Computed values

Compound & Method & Absolute wavenumber of the transition state's imaginary normal mode [cm^-1] & Interatomic distance between carbon and hydrogen in the transition state, for the bond that breaks [Å] & Interatomic distance between nitrogen and carbon in the transition state, for the bond that breaks [Å] & N-H distance of the forming bond at the TS [Å] \\
\hline
gas-phase reaction Zr(NiPr2)4 → Zr(NHiPr)(NiPr2)3 + propene & PBE0-D3(BJ) & 963 & 1.671 & 1.558 & 1.148 \\